DFT results

1. aluminum titanium nitride (Al₂Ti₅N₃) (space group No. 166): r²SCAN plasma frequency 2.90 eV, rms Fermi velocity 2.77 ×10⁵ m/s, resistivity times mean free path 17.6 ×10⁻¹⁶ Ω m², lowest plasma frequency 2.23 eV, highest plasma frequency 3.18 eV, resistivity times mean free path along best axis 14.6 ×10⁻¹⁶ Ω m²